DFT results

Q: What does DFT (r2SCAN) give for rhombohedral F6 Ga1 In1 (space group #148)?
A: The per-axis rms displacement of In atoms from equilibrium at 298 K is 0.083 angstrom, the per-axis rms displacement of Ga atoms from equilibrium at 298 K is 0.082 angstrom and the per-axis rms displacement of F atoms from equilibrium at 298 K is 0.113 angstrom.

Task: estimate the DFT (r2SCAN) result for Sn3SbF9 (space group Pbcm).
Answer: per-axis rms displacement of Sn atoms from equilibrium at 298 K 0.143 angstrom, per-axis rms displacement of Sb atoms from equilibrium at 298 K 0.133 angstrom and per-axis rms displacement of F atoms from equilibrium at 298 K 0.191 angstrom